Calculated properties

* Nb3V7O20 (niobium vanadium oxide) (space group Cm), (100) surface plane: r2SCAN surface energy 0.80 J m⁻²
* NdCoSi (neodymium cobalt silicide) (space group P4/nmm), nonmagnetic calculation: r²SCAN+rVV10 ρ 6.69 g/cc, density of states at the Fermi energy 0.148 per eV per atom